GeBi4Te7 [P-3m1, no. 164] (uniaxial [11-20] strain of -2.4%, laterally clamped) was studied in r2SCAN+rVV10, where its strain energy E_s equals 4.759 meV atom⁻¹ and its uniaxial stress (+ tensile, − compressive) equals -1.947 GPa.
Within N12, Zr3MgN [Pm-3m, no. 221] (remark: without LO-TO splitting) is found to have a top zone-centre optical mode of 559 cm^-1.
Within PBEsol, AuMgCsSe2 [P2/c, no. 13] (remark: doubtful: it relaxed to a cell whose proportions differ from the given one's by over 8%) is found to have a frequency of the lowest Γ-point optical mode (negative values denote imaginary frequencies) of 29.06 cm^-1, an average high-frequency dielectric constant of 5.439 and a mean long-wavelength refractive index of 2.332.
Sr3Lu4O9 [R3] was studied in TASK, where its harmonic average of the effective mass of holes over crystal directions equals 1.403 m0.
Within r2SCAN, InAl3P3Bi [P3m1, no. 156] is found to have an atomic volume of 24.4 Å³ per atom.
Within PBEsol, Pd2YB2C [I4/mmm, no. 139] is found to have a theoretical E_gap of 0.00 eV. Experimentally, it has a band gap of 0 eV (a metal, no gap).
AlGaIn3Sb5 [Cm, no. 8] was studied in r2SCAN (remark: without LO-TO splitting), where its top zone-centre optical mode equals 303 cm^-1.
Within PBEsol+SOC, FeB-type ZrSi is found to have a DOS within ~0.2 eV of E_F of 0.267 states/eV per atom.
VNb2N3 [Amm2, no. 38] was studied in PBEsol, where its DOS within ~0.2 eV of E_F equals 0.168 states/eV per atom, its orientationally averaged unscreened plasma frequency equals 1.704 eV and its directionally averaged resistivity–mean free path product equals 46.19 10⁻¹⁶ Ω m².
Ga2Co [P4/mmm, no. 123] (-1% biaxial strain parallel to (110)) was studied in rMGGAC, where its DOS within ~0.2 eV of E_F equals 0.513 states/eV per atom and its ⟨v_F⟩ equals 5.519 10⁵ m/s.
In3Sc6PN2 [C2/m, no. 12] was studied in r2SCAN, where its unit-cell edge length a equals 5.872 Å, its b lattice parameter equals 10.18 Å, its c equals 7.743 Å, its density ρ equals 4.994 g cm⁻³, its avg. NN distance r_NN equals 2.481 Å and its cell angle beta (conventional cell) equals 104.7 °.
Within r2SCAN+rVV10, zinc-blende BeSe [F-43m] (+0.5% biaxial strain in the (001) plane) is found to have a strain energy E_s of 0.358 meV atom⁻¹ and a direction-averaged in-plane stress σ_ip (positive for tension) of 0.720 GPa.
Within r2SCAN, WHf2VC4 [Pmmm, no. 47] is found to have a DOS within ~0.2 eV of E_F of 0.410 states/eV per atom.
Within r2SCAN, CuAu2Hf [P4/mmm, no. 123] is found to have a formation energy of -0.31 eV per atom.
Ba2CaBr6 [R-3m, no. 166] was studied in SOGGA, where its harmonic average of the effective mass of holes over crystal directions equals 2.013 m0.
Ni3Mo [P6_3/mmc, no. 194] was studied in LDA (remark: doubtful: it includes the strain energy of another functional's geometry), where its E − E(I4/mmm) equals 35.94 meV atom⁻¹.
Al6InP6As [R3m, no. 160] was studied in LDA, where its harmonic average of the effective mass of holes over crystal directions equals 0.373 m0.
Within SCAN, TiNbNi [Ima2] (remark: doubtful: it includes the strain energy of another functional's geometry) is found to have a formation energy of -0.28 eV per atom.
Hf2WS3Se3 [P3m1] was studied in r2SCAN+rVV10, where its formation energy equals -1.21 eV per atom.
Within HSE06, SnCd3Se4 [I-42m, no. 121] (uniaxial strain ∥ [100]: -1%) is found to have an atomic volume of 31.2 Å³ per atom.
Pt10RhIr [C2/m, no. 12] (+3% biaxial strain parallel to (001)) was studied in HSE12, where its atomic volume equals 15.0 Å³ per atom.
Zn2TiGeO6 [R3] was studied in rev-vdW-DF2, where its formation energy equals -2.13 eV per atom.
Pb2SBr2 [R-3m] was studied in rVV10, where its formation energy equals -0.98 eV per atom.
Sc2MgGeO6 [P-3m1, no. 164] (-1.6% biaxial strain parallel to (0001)) was studied in SevenNet-l3i5 (machine-learned potential), where its strain energy E_s equals 4.668 meV atom⁻¹ and its direction-averaged in-plane stress σ_ip (positive for tension) equals -3.736 GPa.
Ba2SSe [R-3m] (-2.4% uniaxial strain along [0001]) was studied in LDA (VWN), where its theoretical E_gap equals 1.87 eV.
HfSeTe [P3m1, no. 156] (at 3 GPa) was studied in r2SCAN+D3(BJ)-ATM+SOC, where its atomic volume equals 25.8 Å³ per atom.
MoHfN2 [P-6, no. 174] was studied in r2SCAN, where its theoretical E_gap equals 0.00 eV.
Within rSCAN, Fe2Se3 [R-3c, no. 167] is found to have a theoretical E_gap of 0.00 eV.
Within HSE06, TiTa2Si2C5 [P3m1, no. 156] (-3% biaxial strain parallel to (11-20)) is found to have an atomic volume of 11.9 Å³ per atom.
Al2Ag2Se3Te [C2, no. 5] was studied in PET-OMAD-S (machine-learned potential), where its frequency of the lowest Γ-point optical mode (negative values denote imaginary frequencies) equals 23.26 cm^-1.
Within r2SCAN, Cu2Ni [P-3m1, no. 164] (uniaxial strain ∥ [11-20]: +1.5%) is found to have a frequency of the lowest Γ-point optical mode (negative values denote imaginary frequencies) of 105.7 cm^-1.
Within LDA, ordered Cd0.5Hg0.5Se [P-4m2, no. 115] (remark: doubtful: it includes the strain energy of another functional's geometry) is found to have a CdSe–HgSe mixing energy (F-43m endmembers as reference) of 3.897 meV atom⁻¹.